Crystal & Symmetry & Case & Theory & Remark & Voronoi spin population of the atom [electrons] \\
\hline
diamond cubic Si & Fd-3m & In on Si's site next to interstitial Si, charge 0, spin 1/2, about Cs symmetry, nucleus: Si with 6 Si at 2.46 to 2.80 Å and 1 In at 2.52 Å, part of the defect and with the most spin & PBEsol on HSE06 geometries & probably depends on the cell's size & 0.100 \\
monoclinic HfO2 & P21/c & Si on Hf's site next to interstitial N, charge 0, spin 1/2, about C1 symmetry, nucleus: Si with 4 O at 1.68 to 1.85 Å and 1 N at 1.87 Å, part of the defect, 1.87 Å from the atom with the most spin & PBEsol on HSE06 geometries & this charge is never the stable one & -0.001 \\
4H-silicon carbide & - & P_Si–O_C center, 4H polytype, charge +2, spin 1/2, on the hexagonal site of C and the quasi-cubic site of Si, about Cs symmetry, nucleus: P with 3 C at 1.78 to 1.79 Å, part of the defect and with the most spin & r²SCAN on HSE06 geometries & - & 0.499 \\